When MgGeO3 ilmenite (+1.5% biaxial strain in the (10-10) plane) is calculated with rigid-ion Morse (force field), the strain energy per atom is 4.729 meV atom⁻¹ and the mean in-plane stress σ∥ (positive = tensile) is 4.908 GPa.